Simulation summary

Mo₃W (No. 10), -1.2% uniaxial strain along [001] / GGA-PBEsol / density of states N(E) averaged over approximately E_F ± 0.2 eV 0.566 states/eV per atom / Fermi-surface average of v_F 7.212 10⁵ m/s / longitudinal stress in uniaxial tension (+) or compression (−) -4.594 GPa
VPbO₂S (No. 123), at 9 GPa / BLYP / density of states N(E) averaged over approximately E_F ± 0.2 eV 0.345 states/eV per atom / spin polarization near E_F 62.14 % / highest spin magnetic moment among all atomic sites 0.964 Bohr magnetons
VNb₄C₅ (No. 166), at 6 GPa / GGA-PBE / density of states N(E) averaged over approximately E_F ± 0.2 eV 0.411 states/eV per atom
Al₂FeLaO₆ (No. 123) / optB88-vdW (remark: doubtful) / density of states N(E) averaged over approximately E_F ± 0.2 eV 0.142 states/eV per atom / spin polarization near E_F -85.03 %